Calculated properties

Task: estimate the r²SCAN result for Mn₃Si₄ [I4/mmm, No. 139].
Answer: density 6.06 g/cm³, energy above competing phases 101 meV/atom, cohesive energy 4.24 eV/atom and states at Fermi level 0.40 per eV per atom

Task: estimate the r²SCAN result for the (011̄8) face of ThIr₃ [R3̄m, No. 166].
Answer: surface energy 2.10 J/m²

Task: estimate the r²SCAN result for ZnH₂C₄O₄ [C2/c, No. 15].
Answer: formation energy -0.81 eV per atom

Q: What does r2SCAN+rVV10 give for YSbSe₃ [P2₁/m, No. 11]?
A: The density is 5.24 g/cm³, the energy above competing phases is 30 meV/atom and the cohesive energy is 4.26 eV/atom.

Q: What does r²SCAN give for Sr2Rh2Sb [C2/c]?
A: The density is 6.88 g/cm³, the energy above competing phases is 43 meV/atom, the cohesive energy is 4.09 eV/atom and the states at Fermi level is 0.20 per eV per atom.

Task: estimate the HSE06 result for K₂MnSe₂ [Ibam, No. 72].
Answer: theoretical least direct gap 3.33 eV and theoretical band gap with spin-orbit coupling 3.17 eV

Task: estimate the HSE06 result for NaCuTe [P4/nmm, No. 129].
Answer: theoretical least direct gap 1.75 eV and theoretical band gap with spin-orbit coupling 1.52 eV

Q: What does DD-r2SCANH with spin-orbit coupling give for cesium trivanadate [P2₁/m, No. 11]?
A: The theoretical band gap is 4.38 eV.